Simulation summary

low-cristobalite SiO<sub>2</sub> (101) facet terminated by single silanols at 4.9/nm², C atom (in C9H24N3Zr; bonded to 3 H and N; 3.3 Å above the adsorbate-free surface's top heavy atom) of the adsorbed product of the step O-H* + Zr(NEtMe)4 → O-Zr(NEtMe)3* + HNEtMe, coverage 0.61 per nm² by r2SCAN ΔSCF on r2SCAN+rVV10 geometries (remark: not checked against measurements; the product may have lower forms) => C 1s binding energy minus that of C bonded to 3 H and N in gas-phase Zr(NEtMe)4 0.34 eV, initial-state part of the C 1s shift (relative to C bonded to 3 H and N in gaseous Zr(NEtMe)4) 0.75 eV, final-state (screening) part of the C 1s shift (relative to C bonded to 3 H and N in gaseous Zr(NEtMe)4) -0.41 eV
clean Mo(110), C atom (bonded to 3 C and Ru; one of 2 alike) of intact adsorbed tricarbonyl(2,3-dimethylbutadiene)ruthenium, coverage 0.89 per nm² by r2SCAN ΔSCF on r2SCAN+rVV10 geometries (remark: not checked against measurements; at best metastable, as a reacted form is lower; a charge-transfer final state, so the main line may lie higher) => core-level C 1s binding-energy shift (relative to C bonded to 3 C and Ru in gaseous Ru(dmbd)(CO)3, after adding the adsorbate-free surface's work function) -1.46 eV, final-state (screening) part of the C 1s shift (relative to C bonded to 3 C and Ru in gaseous Ru(dmbd)(CO)3, after adding the adsorbate-free surface's work function) -1.94 eV